CaLa2Cd3 (P4/mmm, #123) | HISS | lowest zone-center optical phonon frequency (negative if imaginary): 58.13 cm-1
InAl3Ga3P4Sb3 (Cm, #8), +1.5% biaxial strain in the (001) plane | HSE06 | average volume per atom: 25 Å3/atom
RbK4AgO2Te (P4/mmm, #123) | DD-r2SCANH | computed band-gap energy: 3.7 eV
MgSc2Hf (P4/mmm, #123) | vdW-DF3-opt2 | lowest zone-center optical phonon frequency (negative if imaginary): 125.7 cm-1
Pb3SnS2Te2 (P3m1, #156), at 6 GPa | PET-OMat-S (machine-learned potential) (remark: without LO-TO splitting) | maximum zone-center phonon frequency (no LO-TO splitting): 292 cm-1
Mg3BeSe2Te2 (R3m, #160) | PET-OMat-S+D3(BJ) (machine-learned potential) | modulus of rigidity (Hill average): 17.88 GPa | Young's modulus (Voigt–Reuss–Hill average): 47.61 GPa | C11: 73.12 GPa | C12: 32.61 GPa | C13: 30.94 GPa | C33: 89.76 GPa
CuPtSn8 (C222, #21) | GGA-PBEsol | average volume per atom: 23 Å3/atom
CsBeAs (P63/mmc) | r²SCAN | heat of formation: -0.5 eV atom⁻¹
Ru3Rh (Pm-3m, #221) | GGA-PBEsol | heat of formation: 0.1 eV atom⁻¹
Ni5SbTe2 (I4/mmm, #139), at 8 GPa | r2SCAN+rVV10 (remark: without LO-TO splitting) | maximum zone-center phonon frequency (no LO-TO splitting): 289 cm-1
MoFe3Si2 (P4/mmm, #123) | MACE-MPA-0 (machine-learned potential) | average volume per atom: 11 Å3/atom
L12 Pt3Ag, -0.8% uniaxial strain along [001] | rVV10 | lowest zone-center optical phonon frequency (negative if imaginary): 112.2 cm-1
Ca5As5P3 (Cm) | GGA-PBEsol (remark: doubtful) | low-frequency dielectric constant: 19
In2GaF5 (I4mm, #107), -1% uniaxial strain along [110] | rVV10 | lowest zone-center optical phonon frequency (negative if imaginary): 38.09 cm-1
Hf2Ti2O (P4/mmm, #123) | r²SCAN | average volume per atom: 16 Å3/atom
InAl4PAs4 (R3m), +3% biaxial strain in the (0001) plane | r²SCAN | strain perpendicular to the (0001) plane: -1.428 %